Q: What does CCSD(T)//ωB97X-D3(BJ) give for the gas-phase dissociative electron attachment e⁻ + SiHMe3 → SiMe3⁻ + H (remark: not checked against measurements)?
A: The thermochemical threshold energy at 0 K is 3.09 eV.

Task: estimate the r2SCAN-D4//ωB97X-D3(BJ) result for BH(PH$_3$)⁺ formation from gas-phase BH$_2$(PH$_3$) (e⁻ + BH$_2$(PH$_3$) → BH(PH$_3$)⁺ + H + 2e⁻) (remark: not checked against measurements).
Answer: thermochemical threshold energy at 0 K 11.28 eV

Task: estimate the B2GP-PLYP-D3(BJ)//ωB97X-D3(BJ) result for the gas-phase DEA pathway from AlH$_2$(OSiH$_3$) to the fragment anion SiH$_3$O⁻ and its neutral counterpart AlH$_2$ (remark: not checked against measurements).
Answer: thermochemical threshold energy at 0 K 2.68 eV

Task: estimate the PBE0-D3(BJ)//ωB97X-D3(BJ) result for the electron-impact fragmentation of VOBr gas into the cation VO⁺ and the atomic anion Br⁻ (remark: not checked against measurements).
Answer: thermochemical threshold energy at 0 K 7.89 eV

Task: estimate the ωB97M-V//ωB97X-D3(BJ) result for the gas-phase dissociative electron attachment e⁻ + Mo(NMe2)3 → Mo(NMe2)2⁻ + NMe2 (remark: not checked against measurements).
Answer: thermochemical threshold energy at 0 K 2.55 eV

Task: estimate the PBE0-D3(BJ)//ωB97X-D3(BJ) result for the gas-phase dissociative ionization e⁻ + i-C3F7I → CF3CFI + CF3⁺ + 2 e⁻ (parent molecule: heptafluoro-2-iodopropane).
Answer: thermochemical threshold energy at 0 K 12.55 eV

Q: What does ωB97M-V//ωB97X-D3(BJ) give for the electron-impact fragmentation of CHI$_3$ gas into the cation CHI$_2$⁺ and the atomic anion I⁻ (remark: not checked against measurements)?
A: The thermochemical threshold energy at 0 K is 6.74 eV.

Q: What does ωB97M-V//ωB97X-D3(BJ) give for the electron-impact fragmentation of As(O)H$_2$ gas into the cation AsH$_2$⁺ and the atomic anion O⁻ (remark: not checked against measurements)?
A: The thermochemical threshold energy at 0 K is 11.10 eV.

Task: estimate the ωB97M-V//ωB97X-D3(BJ) result for the gas-phase dissociative electron attachment e⁻ + AlH2(iBu) → AlH(iBu) + H⁻ (remark: not checked against measurements).
Answer: thermochemical threshold energy at 0 K 2.89 eV

Q: What does B2GP-PLYP-D3(BJ)//ωB97X-D3(BJ) give for the gas-phase ion-pair formation e⁻ + nBuOH → nBu⁺ (rearranged) + OH⁻ + e⁻ (parent molecule: 1-butanol) (remark: not checked against measurements)?
A: The thermochemical threshold energy at 0 K is 9.19 eV.

Task: estimate the ωB97M-V//ωB97X-D3(BJ) result for the electron-impact fragmentation of ReF$_2$ gas into the cation ReF⁺ and the atomic anion F⁻ (remark: not checked against measurements).
Answer: thermochemical threshold energy at 0 K 10.22 eV

Q: What does B2GP-PLYP-D3(BJ)//ωB97X-D3(BJ) give for the gas-phase dissociative electron attachment e⁻ + GeMe3(NSi2H6) → GeMe3⁻ + NSi2H6 (remark: not checked against measurements)?
A: The thermochemical threshold energy at 0 K is 3.14 eV.

Q: What does r2SCAN-D4//ωB97X-D3(BJ) give for the reaction MoH$_2$F$_3$(g) + e⁻ → MoH$_2$F$_2$⁻(g) + F(g) (remark: not checked against measurements; a ground state's spin is unsure)?
A: The thermochemical threshold energy at 0 K is 3.21 eV.

Task: estimate the r2SCAN-D4//ωB97X-D3(BJ) result for fragmentation of a free Te(SiH$_3$) molecule into SiH$_3$⁺ + Te⁻ by inelastic electron scattering (remark: not checked against measurements).
Answer: thermochemical threshold energy at 0 K 9.01 eV

Task: estimate the ωB97M-V//ωB97X-D3(BJ) result for the gas-phase dissociative electron attachment e⁻ + In(OiPr)3 → In(OiPr)2⁻ + OiPr (remark: not checked against measurements).
Answer: thermochemical threshold energy at 0 K 0.50 eV

Q: What does r2SCAN-D4//ωB97X-D3(BJ) give for the gas-phase dissociative ionization e⁻ + NiCp2 → NiCp⁺ + Cp + 2 e⁻ (remark: not checked against measurements)?
A: The thermochemical threshold energy at 0 K is 10.41 eV.